DFT results

* ZrO2 in the tetragonal P42/nmc phase with 3.12% gadolinium and 3.12% niobium substitution on the cation sublattice, zero pressure, one Zr30GdNbO64 SQS: r2SCAN+rVV10 average Bader charge per Gd atom 2.22 e, average Bader charge per Zr atom 2.70 e, average Bader charge per Nb atom 2.84 e, average Bader charge per O atom -1.34 e
* the reaction MoO(OH)Cl2* → MoO2Cl2* + H* on Mo(111): harmonic transition-state theory on r2SCAN+rVV10//rev-vdW-DF2 (remark: the same calculation in rev-vdW-DF2 missed its lab check on barriers) log10 kf(200 °C) in s⁻¹ 3.6, log10 kf(300 °C) in s⁻¹ 5.2, log10 kf(400 °C) in s⁻¹ 6.3, log10 of the backward rate constant in site⁻¹ s⁻¹ at 300 °C and unit coverages -0.5
* the reaction SiCH3* → CH3* + Si* on W(110): harmonic transition-state theory on r2SCAN+rVV10//rev-vdW-DF2 (remark: the same calculation in rev-vdW-DF2 missed its lab check on barriers) log10 kf(200 °C) in s⁻¹ -1.1, log10 kf(300 °C) in s⁻¹ 1.2, log10 kf(400 °C) in s⁻¹ 2.8, log10 of the backward rate constant in site⁻¹ s⁻¹ at 300 °C and unit coverages 1.2
* am-InGaZnO4, Ga atom (neighbours O at 1.82, 1.86 and 1.87 Å; H at 1.60 Å; nearest metal Ga at 3.14 Å; 1.6 Å from the defect) at an O vacancy holding two H (charge 0; as two H on metals; the missing O was bonded to 1 In, 1 Ga and 1 Zn; nearest metals Ga at 1.8 Å, Zn at 2.2 Å, In at 2.3 Å, Zn at 2.8 Å and Ga at 3.6 Å): r²SCAN (remark: not checked against measurements; a learned potential made the glass; includes a lasting rearrangement of the glass; with the core hole its sign may differ) initial-state Ga 1s core-level binding energy shift relative to the Ga average in the defect-free film 0.41 eV, initial-state chemical shift of the Ga 1s XPS binding energy from the same atom's defect-free value 0.33 eV
* H atom loss from gaseous CO(OH)2 to form HOCO2, parent molecule: carbonic acid: ωB97M-V//ωB97X-D3(BJ) (remark: not checked against measurements) 0 K bond dissociation energy 4.69 eV
* reaction cyclo[CH2CH2CH2CHCH2CH2CHCH]* → cod* + H* on Si-terminated IrSi(011) (axes b < a < c), cod: 1,5-cyclooctadiene: harmonic transition-state theory on optB88-vdW//rev-vdW-DF2 (remark: the same calculation in rev-vdW-DF2 missed its lab check on barriers) log10 kf(200 °C) in s⁻¹ 1.3, log10 kf(300 °C) in s⁻¹ 3.3, log10 kf(400 °C) in s⁻¹ 4.8, log10 of the backward rate constant in site⁻¹ s⁻¹ at 300 °C and unit coverages 8.2
* conversion of adsorbed CH3CH(CH)NC(CH3)NCH(CH3)CH3 and adsorbed oxygen into adsorbed CH3CH(CH)NC(CH3)NCH(CH2)CH3 and adsorbed OH on Co(0001): r2SCAN+rVV10//rev-vdW-DF2 (remark: not checked against measurements; its magnetic state may differ from rev-vdW-DF2's) ΔE_rxn (species adsorbed separately) 0.05 eV
* first-order saddle point on the gas-phase ligand-exchange pathway from VOCl3 + BH3 to VH(O)Cl2 + BH2Cl, step 1 of 2 on the singlet surface: ωB97X-D3(BJ) B-Cl bond distance (bond that forms during the reaction) 1.99 Å, B-Cl Mayer bond order (bond formed by the reaction) 0.63
* OH-terminated a-WO3 (4.1 OH/nm²) as a model for tungsten native oxide, reaction O-H* + HfCl4 → O-HfCl3* + HCl at a full inhibitor layer of (dimethylamino)trimethylsilane (bound by SiMe3(NMe2) + H* → SiC3H9* + C2H7N; 2.7 per nm²), less one molecule per cell,, 1.46 nm² surface unit cell, gas-phase pressure of 10 Pa: transition-state theory on HSE06-D3(BJ)//r2SCAN+rVV10 (remark: not checked against measurements; from a constrained structure, not a true saddle; one patch of a glass that a learned potential made; with estimated vibrations) activation energy for reaction out of the adsorbed state from the Arrhenius equation at 250 °C 1.90 eV, log k (base 10, k in s⁻¹) for the surface reaction from the adsorbed state at 250 °C -5.3, base-10 logarithm of the reactive sticking coefficient, 250 °C -11.2
* *BBB → *B2 + *B over Ru(10-15): RPBE//rev-vdW-DF2 Ea from the adsorbed reactant 0.78 eV
* amorphous SiO2 surface bearing 4.1 OH per square nanometre, etch step (*O)3Si(OH) + FNO(g) → (*O)3SiF + OH(NO)(g) (FNO replacing OH), Si site, starting Si-O bonds (Å): 1.59, 1.61, 1.64, 1.65, cell 1.45 nm²: transition-state theory on RPBE//r2SCAN+rVV10 (remark: r2SCAN+rVV10 missed its lab check on barriers; a lower path may exist; one patch of a glass that a learned potential made; one site of one small amorphous model; the saddle may be that of another motion; the surface is metastable, as it has a lower form) log10 of the rate in s⁻¹ at which a free site reacts over the barrier with the gas at 1 Torr, 25 °C -14.8, log10 of the rate in s⁻¹ at which a free site reacts over the barrier with the gas at 1 Torr, 250 °C -8.3, log10 of the rate in s⁻¹ at which a free site reacts over the barrier with the gas at 1 Torr, 600 °C -4.6, log10 of the kinetic constant in s⁻¹ for the adsorbed molecule passing over the barrier at 25 °C -5.1
* clean C54-TiSi2(001) slab, surface Ti atom (bonded to 8 Si, and to N of the adsorbate; 0.1 Å above the adsorbate-free surface's top heavy atom; one of 2 alike) beside intact adsorbed Hf(NMe2)4, adsorbed at a surface density of 0.64 × 10¹⁴ per cm²: r2SCAN ΔSCF on r2SCAN+rVV10 geometries (remark: its lab check passed, but had no case like this; the thin slab distorts; the surface is metastable, as it has a lower form; its calibration, in a metal, may not carry over) EB(Ti 2p3/2) (EF = 0, calibrated to one experimental line) 454.20 eV
* gas-phase ion-pair formation e⁻ + Nb(O)Me2 → Nb(O)Me⁺ + CH3⁻ + e⁻: PBE0-D3(BJ)//ωB97X-D3(BJ) (remark: not checked against measurements) thermochemical threshold at 0 K 10.31 eV
* MoP in P-6m2, free-standing 1.21 nm diameter [2-1-10] nanowire, 26 atoms per repeat, as Mo13P13: PBEsol on rescaled r2SCAN geometries (remark: functionals differ widely on its moments) largest atomic moment, m_max 0.28 Bohr magnetons, minimum local magnetic moment (negative if antiparallel to the largest) -0.24 Bohr magnetons, signed sum of atomic magnetic moments in the 26-atom cell 0.11 Bohr magnetons
* dissociative electron ionisation of an isolated HF molecule into F⁺, neutral H and 2 outgoing electrons: CCSD(T)//ωB97X-D3(BJ) (remark: not checked against measurements) thermochemical threshold at 0 K 23.13 eV
* bare MgO(100) surface, Si atom (bonded to 3 Cl and Si, and to O of the surface) of intact adsorbed Si2Cl6, adsorbed at a surface density of 0.71 × 10¹⁴ per cm²: r2SCAN ΔSCF on r2SCAN+rVV10 geometries (remark: its lab check passed, but had no case like this; a bond of the surface opens) Si 2p3/2 XPS peak position on a binding-energy scale zeroed at the adsorbate-free surface's vacuum level and calibrated with one measured line 107.15 eV
* the aqueous cleavage of the Si-Si bond of SiH2(SiH3)-SiH3 (a cluster model of silicon) by HF with H3O⁺, 3 further explicit waters, etchant at 1 mol/L, its parts already together, direct path with no adduct: LC-ωPBE-D3(BJ)/SMD//B3LYP-D4 (remark: this method missed its lab check) overall free-energy barrier ΔG‡ (25 °C, largest climb from the reactants or any earlier minimum) 150.4 kJ mol⁻¹, base-10 logarithm of the per-bond Eyring rate in s⁻¹ at 25 °C and a pre-associated etchant concentration of 1 mol L⁻¹ -13.6
* gas-phase reaction Se(NMe2)2 + H2O → Se(NMe2)(OH) + HNMe2: transition-state theory on PBE0-D3(BJ)//ωB97M-V (remark: not checked against measurements; the barrier from the reactants' complex may be much higher) log10 of the pseudo-first-order rate coefficient (s⁻¹) at 200 °C under 100 Pa of the co-reactant -11.9, log10 of the pseudo-first-order rate coefficient (s⁻¹) at 300 °C under 100 Pa of the co-reactant -9.3, log10 of the pseudo-first-order rate coefficient (s⁻¹) at 400 °C under 100 Pa of the co-reactant -7.4
* diamond cubic Si in Fd-3m, Al on Si's site next to B on Si's site, in its lowest form at each charge: HSE (remark: the pair may not be bound) relaxation volume in charge state -2 with the Fermi level at the valence band maximum -12.9 Å³, defect relaxation volume in charge state -2 at EF = E_CBM -7.2 Å³, dE_f/dε_∥ ((001) biaxial strain, tension positive, charge state -2, EF = E_VBM) 100 meV/%, dE_f/dε for uniaxial stress ∥ [110] (ε > 0 in tension, q = -2, EF = E_VBM, min. over orientations) 44 meV/%, max. dE_f/dε over orientations (uniaxial stress ∥ [110], tensile ε > 0, q = -2, EF = E_VBM) 50 meV/%
* the reaction Cu(CH3N(CH3)CH2C(CH3)O)* → Cu* + CH3N(CH3)CH2C(CH3)O* on Al-terminated θ-CuAl2(001): r2SCAN+rVV10//rev-vdW-DF2 (remark: the same calculation in rev-vdW-DF2 missed its lab check; the saddle has no imaginary mode on a rigid slab) Ea from the adsorbed reactant 0.49 eV
* amorphous In-Ga-Zn oxide (In:Ga:Zn = 1:3:6), Ga atom (bonded to 4 O; 3.34 Å from the defect) at interstitial H (charge -1; as H on metal; nearest metals Ga at 1.6 Å, Ga at 2.3 Å, Zn at 2.6 Å, Zn at 3.1 Å and Zn at 3.3 Å): r²SCAN (remark: such values missed their lab check; a learned potential made the glass; usually not the lowest form at this charge) ⁷¹Ga C_Q 23.0 MHz, quadrupolar asymmetry parameter ηQ 0.45
* Nb7As4 in C2/m, monoclinic, r2SCAN-optimized geometry with lattice parameters b < c < a: r2SCAN + Boltzmann transport with a constant mean free path (remark: not checked against measurements) transverse orbital magnetoresistance Δρ/ρ at Bλ = 100 T nm (averaged over three axes) 6.0 %, transverse orbital magnetoresistance Δρ/ρ at Bλ = 1000 T nm (averaged over three axes) 110 %, longitudinal orbital magnetoresistance Δρ/ρ at Bℓ = 100 T nm, averaged over three axes 3.6 %, longitudinal orbital magnetoresistance Δρ/ρ at Bℓ = 1000 T nm, averaged over three axes 52 %
* rupture of the Al–O linkage of Al(OH)2(H2O)–OSi(OH)3 (a molecular model of aluminum silicate) on reaction with NH3 in water, microsolvated by 3 extra waters, 1 mol/L etchant, metal binds the entering ligand first: ωB97M-V/SMD//B3LYP-D4 (remark: this method missed its lab check; the change with temperature is unreliable; the metal has fewer neighbors than in many solids, so may react far more easily than its film; the metal may hold too few waters; ωB97M-V's barriers on metals are below measured ones; forms with a further bridge, which can be much lower, were left out) overall free-energy barrier ΔG‡ (80 °C, largest climb from the reactants or any earlier minimum) 59.0 kJ mol⁻¹, log10 of the pseudo-first-order Eyring rate constant per bond in s⁻¹ at 80 °C and 1 mol/L etchant 4.1
* In on Ta's site in amorphous TaN, mean over sites: RPBE on r2SCAN geometries (remark: not checked against measurements; a learned potential made the glass) E_f of the substitutional defect relative to bulk In and bulk Ta 3.21 eV
* wurtzite ZnO in P63mc, Bi on Zn's site, charge +1, no free-carrier scattering, 1e20 defects/cm³, 300 K, relaxation-time approximation: HSE06 (partly with r2SCAN force constants) + T-matrix and Boltzmann transport (remark: the same calculation in r2SCAN missed its lab check on dopants that give free carriers; the defect's scattering is probably a little low) vibrational frequency below which modes carry 50% of the phonon heat flux 2.9 THz, MFP below which phonons contribute 50% of the lattice thermal conductivity 34 nm
* sodium interstitial in amorphous TaC, relaxed from the largest voids, site-averaged: PBEsol on r2SCAN geometries (remark: not checked against measurements; a learned potential made the glass; the glass settled further at some sites) E_sol (ref. bulk Na) 0.52 eV
* amorphous phase of In-Ga-Zn-O with 2:1:2 cation stoichiometry, O atom (neighbours Zn at 1.90 Å (which has 4 O), Zn at 1.94 Å (4 O), In at 2.08 Å (4 O); 3.11 Å from the defect) at an O vacancy (charge +1; the missing O was bonded to 3 In; nearest metals In at 2.1 Å, In at 2.2 Å, In at 2.6 Å, In at 3.3 Å and Zn at 3.5 Å): LAK on r2SCAN geometries (remark: not checked against measurements; a learned potential made the glass; this form is never the stable one in HSE06) ¹⁷O Fermi contact term -48.9 MHz, ¹⁷O hyperfine tensor eigenvalue closest to zero -39.4 MHz, intermediate-magnitude principal component of the oxygen-17 hyperfine interaction -39.6 MHz, largest-magnitude principal value of the ¹⁷O hyperfine tensor -67.7 MHz
* neutral complex [Cu(NO3)(OH)(H2O)3] in water, square pyramidal, doublet, ligand bound by 1 O; ligand, in any protonation state: nitrate: ωB97M-V/SMD//B3LYP-D4 with no outer waters partial charge on Cu from IAO population analysis 1.41 e, Σq_IAO over the NO3 ligand -0.86 e, partial charge on the hydroxide ligand from intrinsic atomic orbital analysis -0.76 e, IAO group charge averaged over the water ligands 0.07 e, intrinsic atomic orbital (IAO) charge of the most positive hydrogen 0.435 e, Cu atomic spin density 0.75
* an O vacancy with added NH near the interface of amorphous SiO2 on amorphous InGaZnO4, 3.3 Å into the amorphous InGaZnO4 from interface 1: r²SCAN (remark: one site in one model; includes a wider rearrangement of the stack; not checked against measurements) dissociation energy into the defect plus a free NH radical (positive if bound), charge +1 conserved 3.16 eV, dissociation energy into the defect plus a free NH radical (positive if bound), charge 0 conserved 4.02 eV
* gaseous Ge(iBu)4: PBE0-D3(BJ) Ge-C bond length (central atom to ligand) 1.970 Å, IAO atomic charge at the Ge centre 0.91 e, Bader partial charge on the Ge centre 1.54 e
* the gas-phase dissociative electron attachment e⁻ + GaF2Cl → GaF2 + Cl⁻: r2SCAN-D4//ωB97X-D3(BJ) (remark: not checked against measurements) thermochemical threshold at 0 K 0.49 eV
* Ir(111)-(2×2) with 0.25 ML of O in fcc sites, Cl atom (in a molecule with no bond to the surface; bonded to 2 F) of intact adsorbed ClF3, adsorbed at a surface density of 0.98 × 10¹⁴ per cm²: r2SCAN ΔSCF on r2SCAN+rVV10 geometries (remark: not checked against measurements; partly dissociated, with a bond stretched by over 18%; at best metastable, as a reacted form is lower; a charge-transfer final state, so the main line may lie higher) EB(Cl 2p3/2) + Φ(adsorbate-free surface) − EB(Cl 2p3/2 of Cl bonded to 3 F in gas-phase ClF3) -5.96 eV, screening contribution ΔE_scr to the Cl 2p3/2 XPS shift from Cl with 3 F nearest neighbours in ClF3 vapour, after adding the surface's pre-adsorption work function -5.42 eV